bare Co(0001) vs. methylated a-SiO2 as a SiOCH model (2.8 nm⁻² Si-CH3, 1.4 nm⁻² OH), initial uptake of bis(ethylcyclopentadienyl)ruthenium with no inhibitor, precursor at 10 Pa by transition-state theory on rev-vdW-DF2//r2SCAN+rVV10 (no better than guessing on published processes) (remark: this method missed its lab check on sticking probabilities; first steps on ideal surfaces, not a film's selectivity; one patch of a glass that a learned potential made; the limits are for a further step that takes 1 s or no time; the slab may have a lower form; this approach missed its lab check on selectivity; uptake on Co(0001) may be too high; uptake on SiOCH may be too high) → lower bound on the uptake rate on Co(0001) relative to that on SiOCH at 150 °C, as log10 18.7, upper limit of log10 of the uptake rate on Co(0001) over that on SiOCH at 150 °C 21.6